Relaxed structures from a DFT study of an O vacancy near the interface of amorphous Al2O3 on ZnO(11-20)

They can include metastable forms and reference structures, such as a clean host or a free molecule. Learned potentials proposed many of the starting structures, and made any amorphous part.

A periodic cell (Al50O138Zn64, charge +2), relaxed in HSE06:
252
Lattice="11.2082 0 0 0 10.4233 0 0 0 24.4161" pbc="T T T"
Zn 7.546 2.731 0.271
O 3.973 7.197 0.497
O 9.645 1.793 0.593
Zn 3.859 5.192 0.62
O 7.561 10.074 0.6
Zn 9.549 10.255 0.606
O 7.562 4.636 0.699
O 3.803 2.103 0.831
Zn 1.891 2.655 0.819
O 1.897 4.653 0.787
O 9.466 7.294 0.794
Zn 2.027 7.94 0.807
Zn 7.637 7.976 0.841
O 2.023 9.842 0.786
Zn 3.765 0.099 0.946
Zn 9.323 5.261 0.886
O 6.724 2.101 2.193
Zn 6.729 0.151 2.317
Zn 10.356 2.551 2.268
O 10.411 4.552 2.343
O 4.745 4.67 2.29
Zn 6.657 5.217 2.26
Zn 4.841 7.822 2.272
O 4.884 9.809 2.341
O 10.39 9.784 2.332
Zn 1.043 10.411 2.337
O 1.039 1.977 2.383
Zn 4.888 2.705 2.396
O 1.123 7.204 2.433
O 6.694 7.22 2.353
Zn 10.471 7.827 2.411
Zn 1.039 5.252 2.487
O 3.906 1.972 3.935
O 9.478 1.967 3.925
Zn 7.621 2.628 3.856
O 7.596 4.6 3.924
O 3.911 7.21 3.907
O 7.623 9.795 3.898
Zn 2.029 2.575 3.976
O 2.027 4.556 4.012
Zn 3.878 5.232 3.956
Zn 9.468 5.174 3.985
O 9.496 7.157 3.985
Zn 2.046 7.841 4.032
Zn 7.629 7.809 3.973
O 2.031 9.81 3.972
Zn 3.906 10.41 3.961
Zn 9.489 10.411 3.958
O 6.71 1.95 5.504
Zn 4.847 2.58 5.549
Zn 10.426 2.558 5.54
Zn 6.715 10.392 5.538
O 1.086 1.939 5.582
O 10.431 4.539 5.591
O 4.823 4.561 5.56
Zn 1.086 5.171 5.624
Zn 6.696 5.182 5.55
O 1.102 7.15 5.627
O 6.705 7.161 5.593
Zn 4.841 7.785 5.551
Zn 10.436 7.77 5.596
O 4.847 9.761 5.556
O 10.427 9.751 5.577
Zn 1.083 10.385 5.584
Zn 7.653 2.535 7.118
O 3.909 1.925 7.16
O 9.516 1.904 7.177
Zn 2.042 2.547 7.171
O 2.036 4.525 7.235
O 7.643 4.515 7.157
Zn 9.512 5.131 7.224
Zn 3.901 5.157 7.183
O 3.911 7.134 7.182
O 9.516 7.112 7.225
Zn 2.042 7.756 7.236
Zn 7.651 7.753 7.202
O 2.034 9.732 7.193
O 7.649 9.728 7.152
Zn 9.514 10.346 7.216
Zn 3.9 10.366 7.154
Zn 4.883 2.535 8.74
O 1.12 1.899 8.803
O 6.734 1.884 8.759
Zn 10.453 2.497 8.781
O 4.843 4.514 8.815
Zn 1.102 5.116 8.846
Zn 6.717 5.128 8.757
Zn 4.862 7.744 8.783
Zn 10.463 7.719 8.821
O 4.853 9.717 8.757
Zn 1.09 10.338 8.796
Zn 6.728 10.323 8.774
O 10.449 4.478 8.862
O 1.126 7.094 8.886
O 6.727 7.104 8.854
O 10.443 9.695 8.855
Zn 2.106 2.523 10.346
Zn 7.699 2.479 10.331
Zn 3.892 10.35 10.326
O 9.547 1.8 10.412
O 3.968 1.917 10.376
O 7.658 4.46 10.35
Zn 3.924 5.119 10.419
O 3.952 7.092 10.429
Zn 7.695 7.69 10.439
O 2.038 9.68 10.39
O 7.676 9.652 10.366
O 2.044 4.51 10.502
Zn 9.531 5.053 10.502
O 9.56 7.043 10.454
Zn 2.093 7.721 10.454
Zn 9.549 10.226 10.532
O 4.902 9.714 11.9
O 1.209 1.76 11.99
O 6.794 1.809 12.027
Zn 10.521 2.345 11.985
Zn 4.901 2.466 12.015
Zn 6.801 5.051 12.007
Zn 4.879 7.722 12.041
O 10.517 4.323 12.149
O 4.88 4.484 12.118
Zn 1.125 5.108 12.135
Zn 10.442 7.609 12.103
Zn 1.165 10.17 12.089
Zn 6.803 10.188 12.057
O 6.728 7.03 12.239
O 10.499 9.591 12.232
O 1.204 7.127 12.299
O 7.985 4.117 13.196
O 8.071 9.225 13.186
O 2.628 9.427 13.238
O 3.67 1.603 13.313
O 9.241 6.48 13.264
Al 2.081 2.326 13.431
Al 7.736 2.421 13.418
O 2.441 4.149 13.448
O 3.752 6.776 13.402
O 9.308 1.548 13.469
Al 4.136 10.32 13.454
Al 4.008 5.027 13.599
Al 7.849 7.527 13.558
Al 2.297 7.764 13.614
Al 9.631 4.788 13.704
Al 9.566 9.941 13.93
O 0.675 2.793 14.393
O 5.501 9.992 14.424
O 0.18 5.467 14.497
O 11.059 0.253 14.668
O 6.709 2.017 14.783
Al 10.441 1.959 14.92
O 4.812 4.233 14.931
O 9.947 8.318 14.867
Al 1.45 4.33 15.071
O 1.366 8.133 15.13
O 9.51 3.657 15.156
Al 11.164 7.061 15.185
O 7.494 7.274 15.312
Al 6.737 0.274 15.365
O 8.486 10.34 15.513
O 2.71 5.641 15.685
O 2.327 0.507 15.814
Al 0.973 9.885 15.763
Al 6.032 3.212 15.94
Al 8.946 7.782 16.241
O 2.22 3.262 16.326
O 4.896 7.748 16.314
Al 3.693 4.228 16.384
O 6.768 4.848 16.354
Al 6.221 6.577 16.366
O 9.994 1.753 16.642
O 10.296 6.631 16.676
Al 8.961 3.165 16.76
O 4.577 2.709 16.94
O 6.263 0.046 17.041
Al 3.042 1.595 16.991
Al 3.39 6.82 16.988
Al 9.393 0.089 17.106
O 7.314 2.564 17.176
O 11.08 9.73 17.275
O 4.456 5.426 17.539
O 8.66 8.78 17.63
Al 4.968 9.185 17.636
O 1.694 6.931 17.763
O 3.873 0.109 17.896
Al 7.29 4.927 18.041
O 7.069 6.708 17.994
O 8.949 4.379 18.07
Al 0.098 6.237 18.104
Al 6.98 1.174 18.238
O 3.877 7.922 18.442
O 2.151 1.655 18.618
O 8.634 0.685 18.655
O 0.216 4.652 18.79
Al 7.544 8.203 18.867
Al 11.146 9.134 18.96
O 2.755 4.233 19.057
Al 4.47 4.537 19.098
O 6.113 9.204 19.144
Al 1.293 3.125 19.171
O 6.216 4.142 19.177
O 10.63 7.435 19.227
Al 2.387 7.681 19.23
Al 2.84 0.178 19.29
O 10.86 2.395 19.442
O 1.659 9.269 19.407
Al 9.905 3.939 19.563
O 6.253 1.514 19.895
Al 9.67 1.291 20.146
O 8.613 2.788 20.254
O 10.38 10.005 20.262
Al 6.959 3.149 20.495
O 2.105 6.594 20.504
O 8.099 7.772 20.451
Al 5.718 10.311 20.488
O 3.935 10.346 20.708
O 9.584 5.234 20.788
Al 9.728 7.025 20.78
O 4.299 4.749 20.856
Al 2.49 4.821 20.855
O 1.63 3.216 20.972
O 6.957 4.447 21.729
O 11.075 7.672 21.798
O 6.673 9.698 21.831
O 10.139 1.225 22.014
Al 10.898 10.001 22.015
O 1.397 0.233 22.05
O 5.495 6.875 22.136
Al 7.119 7.83 22.092
Al 1.637 2.036 22.242
Al 5.394 5.115 22.171
Al 1.629 7.138 22.194
Al 8.761 4.943 22.413
Al 3.148 10.165 22.379
O 2.008 5.352 22.503
O 2.964 8.315 22.506
O 8.604 6.83 22.605
O 3.313 1.652 22.698
O 8.807 3.345 23.084
Al 10.132 2.324 23.401
Al 4.608 7.957 23.401
O 0.685 2.807 23.549
O 4.718 4.191 23.528
O 10.357 5.348 23.541
O 10.19 9.265 23.465
O 6.152 1.598 23.605
Al 10.282 7.412 23.563
O 4.548 9.839 23.574
Al 6.391 10.194 23.605
Al 4.587 2.418 23.675
Al 0.892 5.127 23.815
O 6.446 8.267 23.773
O 0.895 7.03 23.945

A periodic cell (Al50O138Zn64), relaxed in HSE06:
252
Lattice="11.2082 0 0 0 10.4233 0 0 0 24.4161" pbc="T T T"
Zn 7.55 2.694 0.254
O 3.964 7.164 0.509
O 9.636 1.734 0.592
Zn 3.848 5.157 0.613
O 7.56 10.038 0.593
Zn 9.55 10.198 0.579
O 7.559 4.592 0.726
O 3.789 2.08 0.833
Zn 1.866 2.616 0.787
O 1.878 4.632 0.773
O 9.475 7.276 0.813
Zn 2.021 7.932 0.78
Zn 7.639 7.927 0.819
O 2.015 9.828 0.808
Zn 3.764 0.074 0.925
Zn 9.317 5.237 0.884
O 6.713 2.084 2.204
Zn 10.343 2.532 2.247
Zn 6.728 0.134 2.297
O 4.732 4.658 2.295
Zn 6.644 5.204 2.263
Zn 4.837 7.813 2.262
O 4.875 9.802 2.343
O 10.387 9.775 2.33
Zn 1.035 10.414 2.345
O 1.034 1.979 2.389
Zn 4.878 2.69 2.389
O 10.404 4.534 2.351
O 1.129 7.191 2.423
O 6.689 7.207 2.354
Zn 10.48 7.818 2.407
Zn 1.03 5.237 2.476
O 3.901 1.982 3.945
O 9.471 1.973 3.918
Zn 7.61 2.632 3.857
O 7.584 4.605 3.93
O 3.912 7.22 3.908
O 7.613 9.803 3.899
Zn 9.48 10.418 3.947
Zn 2.024 2.586 3.974
O 2.022 4.568 4.006
Zn 3.871 5.242 3.958
Zn 9.456 5.181 3.976
O 9.492 7.164 3.982
Zn 7.625 7.818 3.966
Zn 2.046 7.85 4.018
O 2.027 9.82 3.978
Zn 3.903 10.42 3.959
O 6.705 1.974 5.511
Zn 10.421 2.582 5.531
Zn 6.709 10.416 5.54
O 1.083 1.965 5.586
Zn 4.84 2.605 5.562
O 4.812 4.587 5.564
O 10.424 4.562 5.576
Zn 1.079 5.197 5.617
Zn 6.684 5.208 5.552
O 1.1 7.178 5.615
O 6.701 7.187 5.59
Zn 4.837 7.812 5.556
Zn 10.433 7.796 5.587
O 4.84 9.788 5.562
O 10.422 9.777 5.567
Zn 1.08 10.411 5.589
Zn 7.643 2.57 7.136
O 9.509 1.939 7.162
O 3.909 1.964 7.174
Zn 2.038 2.585 7.185
O 2.03 4.562 7.214
O 7.63 4.551 7.151
Zn 3.894 5.194 7.201
Zn 9.499 5.167 7.21
O 9.508 7.15 7.203
O 3.912 7.173 7.183
Zn 2.042 7.796 7.23
Zn 7.642 7.79 7.209
O 2.032 9.773 7.191
O 7.641 9.766 7.154
Zn 3.9 10.404 7.173
Zn 9.508 10.383 7.211
O 1.123 1.944 8.811
O 6.729 1.928 8.77
Zn 10.452 2.538 8.774
Zn 4.874 2.581 8.774
O 10.445 4.518 8.816
O 4.831 4.561 8.82
Zn 1.099 5.166 8.842
Zn 6.701 5.174 8.761
O 6.722 7.153 8.848
Zn 4.853 7.789 8.803
Zn 10.462 7.766 8.802
O 10.445 9.742 8.832
O 4.847 9.765 8.772
Zn 1.098 10.385 8.814
Zn 6.723 10.368 8.79
O 1.125 7.148 8.861
O 7.658 4.513 10.324
O 9.532 1.836 10.38
O 3.974 1.973 10.405
Zn 7.682 2.534 10.369
Zn 2.108 2.599 10.375
O 3.959 7.136 10.432
O 9.553 7.092 10.408
O 2.048 9.725 10.386
O 7.669 9.696 10.368
Zn 3.897 10.406 10.372
O 2.03 4.576 10.454
Zn 9.532 5.099 10.468
Zn 3.915 5.152 10.469
Zn 7.683 7.731 10.462
Zn 2.094 7.757 10.454
Zn 9.544 10.265 10.522
Zn 10.54 2.383 11.937
O 4.906 9.75 11.928
O 1.215 1.797 11.991
O 10.527 4.351 12.048
Zn 6.813 5.11 12.014
O 6.794 1.857 12.054
Zn 4.889 2.545 12.085
O 4.925 4.561 12.116
Zn 10.461 7.635 12.065
Zn 4.875 7.752 12.073
Zn 1.185 10.223 12.112
Zn 6.795 10.248 12.075
Zn 1.146 5.137 12.224
O 6.741 7.1 12.237
O 1.218 7.191 12.236
O 10.508 9.62 12.178
O 8.022 4.135 13.117
O 2.524 4.145 13.197
O 9.223 6.516 13.172
O 8.069 9.296 13.192
O 2.638 9.439 13.228
O 3.664 1.612 13.325
O 9.333 1.536 13.413
Al 2.112 2.445 13.42
Al 7.782 2.457 13.444
O 3.751 6.803 13.411
Al 4.133 10.344 13.505
Al 9.673 4.835 13.607
Al 3.967 5.037 13.637
Al 7.877 7.588 13.567
Al 2.29 7.777 13.591
Al 9.607 9.971 13.881
O 0.219 5.53 14.327
O 0.723 2.845 14.405
O 5.514 10.003 14.455
O 11.114 0.275 14.601
O 6.811 1.977 14.817
Al 10.466 1.977 14.826
O 9.963 8.353 14.764
O 4.822 4.115 14.858
O 9.569 3.685 14.998
Al 11.148 7.065 15.112
O 1.361 8.127 15.097
O 7.548 7.36 15.32
Al 6.787 0.247 15.389
Al 1.161 4.315 15.525
O 8.564 10.343 15.548
O 2.746 5.528 15.622
Al 0.996 9.873 15.72
O 2.407 0.391 15.838
Al 6.087 3.172 15.929
O 6.791 4.837 16.214
Al 8.995 7.935 16.23
Al 3.725 4.107 16.307
O 4.981 7.662 16.339
O 2.283 3.123 16.36
Al 6.359 6.541 16.4
O 10.158 1.883 16.584
O 10.277 6.713 16.601
Al 10.083 3.689 16.716
O 4.615 2.601 16.875
Al 3.093 1.525 16.995
Al 3.44 6.704 16.955
O 6.328 0.023 17.069
Al 9.483 0.277 17.081
O 11.069 9.75 17.206
O 7.191 2.717 17.34
O 4.452 5.302 17.508
Al 5.005 9.096 17.639
O 1.712 6.767 17.686
O 8.709 8.767 17.724
O 3.938 0.04 17.924
Al 7.375 4.518 17.867
Al 0.115 5.973 17.932
O 7.164 6.535 18
O 9.136 4.391 18.078
Al 7.002 1.229 18.217
O 3.835 7.853 18.394
O 8.677 0.755 18.605
O 2.172 1.562 18.636
Al 7.574 8.033 18.862
Al 11.071 9.037 18.855
O 2.79 4.139 19.073
Al 4.502 4.501 19.096
O 0.31 4.669 19.14
O 10.692 7.302 19.12
Al 2.316 7.584 19.131
O 6.13 9.049 19.148
Al 1.333 3.045 19.205
O 6.246 4.148 19.23
Al 2.834 0.061 19.26
O 1.607 9.183 19.315
O 10.878 2.347 19.427
Al 9.942 3.911 19.654
O 6.29 1.442 19.917
Al 9.673 1.249 20.103
O 10.365 9.934 20.204
O 8.635 2.765 20.294
Al 5.735 10.219 20.438
Al 6.966 3.112 20.497
O 2.151 6.579 20.493
O 8.155 7.69 20.484
Al 9.809 6.943 20.641
O 3.941 10.248 20.691
Al 2.456 4.779 20.813
O 4.277 4.723 20.863
O 9.544 5.2 20.86
O 1.671 3.125 21.003
O 6.936 4.36 21.793
O 11.051 7.617 21.761
O 6.665 9.63 21.826
O 1.397 0.137 22.021
O 10.131 1.154 21.986
Al 10.882 9.922 21.954
Al 1.628 7.109 22.144
Al 7.13 7.767 22.1
Al 1.643 1.935 22.239
Al 5.373 5.064 22.164
O 5.497 6.822 22.159
Al 3.161 10.096 22.348
Al 8.707 4.915 22.444
O 1.958 5.32 22.472
O 2.966 8.261 22.528
O 3.317 1.563 22.709
O 8.518 6.759 22.742
O 8.835 3.314 23.121
Al 10.134 2.244 23.385
Al 4.609 7.91 23.402
O 10.164 9.213 23.427
O 4.69 4.146 23.535
Al 10.234 7.361 23.534
O 6.144 1.553 23.624
O 0.688 2.65 23.561
O 10.359 5.327 23.576
O 4.541 9.793 23.579
Al 6.383 10.144 23.592
Al 4.576 2.371 23.669
Al 0.891 5.178 23.821
O 6.424 8.235 23.79
O 0.885 7.039 23.919

A periodic cell (Al50O138Zn64, charge +1, net moment 1 μB), relaxed in HSE06:
252
Lattice="11.2082 0 0 0 10.4233 0 0 0 24.4161" pbc="T T T"
Zn 7.561 2.721 0.259
O 3.978 7.187 0.5
O 9.65 1.769 0.593
Zn 3.862 5.181 0.617
O 7.569 10.063 0.597
Zn 9.558 10.235 0.596
O 7.571 4.626 0.706
O 3.803 2.096 0.827
Zn 1.886 2.641 0.801
O 1.896 4.651 0.784
O 9.478 7.296 0.803
Zn 2.036 7.943 0.8
Zn 7.645 7.962 0.833
O 2.028 9.841 0.802
Zn 3.774 0.093 0.931
Zn 9.331 5.259 0.889
O 6.726 2.099 2.195
Zn 6.734 0.149 2.306
Zn 10.357 2.546 2.258
O 10.415 4.547 2.349
O 4.746 4.667 2.292
Zn 6.658 5.214 2.258
Zn 4.846 7.822 2.266
O 4.887 9.81 2.34
O 10.396 9.784 2.333
Zn 1.046 10.418 2.343
O 1.044 1.983 2.385
Zn 4.889 2.701 2.389
O 1.132 7.2 2.428
O 6.697 7.216 2.352
Zn 10.483 7.827 2.41
Zn 1.041 5.246 2.487
O 3.909 1.977 3.935
O 9.478 1.97 3.918
Zn 7.62 2.631 3.855
O 7.595 4.604 3.924
O 3.915 7.215 3.904
O 7.622 9.8 3.897
Zn 2.033 2.581 3.974
O 2.031 4.563 4.013
Zn 3.88 5.238 3.956
Zn 9.466 5.178 3.98
O 9.498 7.161 3.98
Zn 2.051 7.846 4.027
Zn 7.631 7.815 3.969
O 2.035 9.814 3.976
Zn 3.909 10.415 3.957
Zn 9.488 10.415 3.953
O 6.71 1.959 5.503
Zn 10.427 2.567 5.533
Zn 6.693 5.193 5.548
Zn 6.714 10.401 5.537
O 1.088 1.949 5.579
Zn 4.848 2.59 5.551
O 10.431 4.547 5.581
O 4.82 4.571 5.56
Zn 1.085 5.181 5.624
O 1.103 7.16 5.619
O 6.705 7.171 5.588
Zn 4.842 7.797 5.551
Zn 10.437 7.78 5.589
O 4.846 9.772 5.557
O 10.428 9.761 5.571
Zn 1.084 10.395 5.585
Zn 7.649 2.546 7.124
O 3.91 1.938 7.16
O 9.513 1.914 7.162
Zn 2.043 2.561 7.172
O 2.033 4.538 7.23
O 7.637 4.527 7.15
Zn 9.507 5.143 7.212
Zn 3.897 5.17 7.188
O 3.911 7.148 7.177
O 9.512 7.124 7.206
Zn 2.042 7.768 7.232
Zn 7.647 7.765 7.203
O 2.034 9.745 7.19
O 7.645 9.74 7.151
Zn 3.9 10.379 7.161
Zn 9.511 10.357 7.211
Zn 4.88 2.549 8.749
O 1.12 1.912 8.796
O 6.733 1.896 8.759
Zn 10.45 2.506 8.771
O 4.832 4.528 8.813
O 10.445 4.486 8.833
Zn 6.704 5.143 8.752
O 6.721 7.119 8.845
Zn 10.461 7.732 8.805
Zn 4.856 7.76 8.787
O 4.848 9.733 8.762
O 10.442 9.708 8.841
Zn 6.724 10.336 8.781
Zn 1.091 10.352 8.8
Zn 1.099 5.128 8.852
O 1.124 7.107 8.87
Zn 2.11 2.541 10.345
Zn 7.688 2.491 10.349
O 7.64 4.472 10.335
Zn 3.893 10.364 10.349
O 9.537 1.804 10.385
O 3.973 1.931 10.379
Zn 3.915 5.13 10.435
O 3.951 7.105 10.422
O 9.546 7.052 10.415
Zn 2.09 7.731 10.449
O 2.04 9.693 10.383
O 7.667 9.661 10.367
O 2.035 4.525 10.495
Zn 9.514 5.063 10.469
Zn 7.679 7.696 10.45
Zn 9.541 10.231 10.525
Zn 10.532 2.35 11.949
O 4.901 9.717 11.915
O 1.217 1.761 11.968
O 6.786 1.819 12.038
Zn 4.895 2.487 12.04
Zn 6.775 5.057 12.007
O 10.517 4.325 12.071
O 4.858 4.502 12.122
Zn 10.445 7.601 12.067
Zn 4.866 7.723 12.054
Zn 1.162 10.176 12.095
Zn 6.797 10.204 12.068
Zn 1.131 5.115 12.174
O 6.718 7.04 12.23
O 1.209 7.152 12.25
O 10.492 9.577 12.2
O 7.993 4.112 13.139
O 9.222 6.488 13.195
O 8.059 9.227 13.187
O 2.63 9.423 13.227
O 3.665 1.596 13.304
O 9.307 1.523 13.408
Al 2.09 2.351 13.415
Al 7.751 2.426 13.431
O 2.417 4.148 13.434
O 3.737 6.775 13.397
Al 4.133 10.32 13.48
Al 9.64 4.803 13.614
Al 3.966 5.021 13.632
Al 7.843 7.528 13.56
Al 2.284 7.762 13.594
Al 9.569 9.906 13.913
O 0.67 2.757 14.359
O 0.205 5.506 14.367
O 5.505 9.997 14.446
O 11.076 0.217 14.61
Al 10.425 1.909 14.831
O 6.759 1.99 14.805
O 4.79 4.141 14.887
O 9.932 8.296 14.852
O 9.571 3.669 15.026
O 1.357 8.121 15.106
Al 1.346 4.295 15.169
Al 11.16 7.048 15.153
O 7.51 7.288 15.306
Al 6.764 0.262 15.379
O 8.532 10.375 15.505
O 2.731 5.596 15.664
Al 0.98 9.869 15.737
O 2.36 0.446 15.804
Al 6.051 3.178 15.93
O 6.755 4.837 16.224
O 2.246 3.184 16.299
O 4.955 7.707 16.335
Al 8.949 7.769 16.263
Al 3.703 4.166 16.351
Al 6.293 6.536 16.405
O 10.121 1.806 16.591
O 10.307 6.61 16.647
Al 9.945 3.559 16.742
O 4.573 2.65 16.906
Al 3.065 1.556 16.971
Al 3.43 6.767 16.976
O 6.314 0.056 17.063
Al 9.43 0.162 17.085
O 11.086 9.736 17.244
O 7.183 2.719 17.325
O 4.463 5.365 17.521
O 8.682 8.78 17.647
Al 5.009 9.143 17.635
O 1.715 6.877 17.735
O 3.905 0.063 17.886
Al 7.346 4.522 17.861
O 7.187 6.576 17.963
O 9.096 4.378 18.064
Al 0.126 6.161 18.064
Al 7.009 1.242 18.226
O 3.883 7.882 18.43
O 8.671 0.737 18.617
O 2.174 1.614 18.616
Al 7.566 8.08 18.842
Al 11.137 9.107 18.917
O 0.277 4.672 18.964
O 2.79 4.194 19.07
Al 4.507 4.539 19.104
O 6.139 9.11 19.138
Al 1.334 3.09 19.189
O 6.244 4.171 19.228
O 10.66 7.395 19.188
Al 2.382 7.647 19.193
Al 2.861 0.13 19.267
O 10.879 2.387 19.42
O 1.656 9.238 19.373
Al 9.932 3.938 19.63
O 6.293 1.481 19.918
Al 9.679 1.281 20.111
O 10.387 9.986 20.232
O 8.636 2.792 20.279
Al 6.971 3.144 20.505
O 2.128 6.589 20.499
O 8.13 7.739 20.46
Al 5.754 10.262 20.451
Al 9.764 7.002 20.733
O 3.962 10.302 20.689
Al 2.49 4.806 20.842
O 9.591 5.228 20.84
O 4.298 4.748 20.869
O 1.655 3.18 20.988
O 6.964 4.412 21.779
O 11.076 7.665 21.782
O 6.685 9.669 21.828
O 1.414 0.193 22.033
O 10.152 1.205 21.994
Al 10.904 9.976 21.984
O 5.509 6.857 22.147
Al 7.135 7.81 22.09
Al 1.654 1.992 22.241
Al 5.399 5.099 22.173
Al 1.639 7.135 22.17
Al 8.749 4.939 22.438
Al 3.174 10.139 22.352
O 1.992 5.346 22.492
O 2.979 8.296 22.508
O 3.333 1.616 22.693
O 8.587 6.815 22.659
O 8.841 3.338 23.108
Al 10.149 2.288 23.394
Al 4.621 7.941 23.399
O 10.191 9.256 23.448
O 4.715 4.176 23.535
O 6.162 1.583 23.615
O 0.702 2.727 23.559
O 10.37 5.351 23.566
Al 10.27 7.405 23.551
O 4.556 9.824 23.573
Al 6.4 10.177 23.596
Al 4.594 2.401 23.669
Al 0.903 5.173 23.826
O 6.448 8.256 23.78
O 0.902 7.049 23.933
